{"compound": "a-HfSiO₄–Ga₃Zr interface", "method": "r²SCAN with HSE06 band edges", "remark": "a learned potential made the glass; doubtful", "EF − Ev at the interface [eV]": 4.64}
{"compound": "InP/ZnTe₀.₆₂₅S₀.₃₇₅ heterojunction grown on InP(110)", "method": "HSE06 with spin–orbit coupling", "ΔEv (first layer relative to the second layer) [eV]": -0.110, "calculated Eg(first layer) [eV]": 1.38, "calculated Eg(second layer) [eV]": 1.79}
{"compound": "β-Ga₁.₂₅Al₀.₇₅O₃/β-Ga₀.₇₅Al₁.₂₅O₃ heterojunction grown on β-Al₁.₅Ga₀.₅O₃(2̄01)", "method": "a dielectric-dependent hybrid with spin–orbit coupling", "remark": "this method failed a lab check: barrier for holes", "ΔEv (first layer relative to the second layer) [eV]": 0.155}
{"compound": "a-ZrO₂–PdPt interface", "method": "r²SCAN with HSE06 band edges", "remark": "a learned potential made the glass; doubtful", "EF − Ev at the interface [eV]": 2.91}
{"compound": "Pm-3m BaNbO3(100) on P21/m MoTe2(001)", "method": "r²SCAN+rVV10", "work of separation [J/m2]": 1.08, "shortest interatomic distance across the interface [Å]": 3.28, "work function difference (film minus the substrate) [eV]": -2.59}
{"compound": "GeS/SnS van der Waals heterostructure", "method": "r²SCAN+rVV10", "interlayer adhesion energy [meV/Å²]": 20.4, "interlayer separation [Å]": 3.18, "interfacial dipole [eV]": 0.0712}
{"compound": "Fm-3m NaCl(100) on Fd-3m Ge(100)", "method": "r²SCAN+rVV10 with HSE06 band edges", "ΔEv (film relative to the substrate) [eV]": -4.45, "ΔEc (film relative to the substrate) [eV]": 1.57}
{"compound": "film of Sr₂Sn (100) on Ta₂O₅ (100)", "method": "r²SCAN+rVV10 with HSE06 band edges", "ΔEv (film relative to the substrate) [eV]": 4.56, "ΔEc (film relative to the substrate) [eV]": 0.402}